First-principles data

(101) surface of α-cristobalite SiO2 with 4.9 Q³ silanols/nm², band of the O-H stretch of OH bonded to Zr (the 2nd highest in wavenumber of 3 such; one mode per cell) at the reacting site before the step Zr-O-H* + HfCl4 → Zr-O-HfCl3* + HCl (earlier: ZrCl4 binds at O-H and loses Cl as HCl, then H2O replaces the grafted group's Cl with OH, releasing HCl (three times)), cell area 1.6 nm² | r²SCAN+rVV10 (remark: such values missed their lab check in r2SCAN+rVV10) | harmonic wavenumber 3841 cm-1 | anharmonic wavenumber (Morse estimate) 3655 cm-1 | harmonic wavenumber with D in place of H 2797 cm-1